First-principles data

## lutetium titanium aluminum oxide (Lu2TiAlO6) (No. 87)
DFT (PBEsol) results
ΔHf: -3.1 eV atom⁻¹

## lithium tantalum niobium oxide (Li2TaNbO6) (No. 146)
DFT (LDA) results
ΔHf: -3.1 eV atom⁻¹

## titanium vanadium oxide (TiVO4) (No. 31)
DFT (PBE) results
ΔHf: -2.7 eV atom⁻¹

## SiC7 (No. 215)
MACE-MPA-0 (machine-learned potential) results
ΔHf: 0.5 eV atom⁻¹

## Li4Cl3Br (P4/mmm)
PW91 results
remark: doubtful: it includes the strain energy of another functional's geometry
ΔHf: -1.8 eV atom⁻¹

## ErFe2Au2Al8 (Cmcm)
DFT (PBE) results
ΔHf: -0.4 eV atom⁻¹

## InB5N6 (P-6m2)
rVV10 results
ΔHf: 0.4 eV atom⁻¹

## hafnium cobalt nickel silicide (HfCoNiSi2) (No. 5)
DFT (PBEsol) results
ΔHf: -0.8 eV atom⁻¹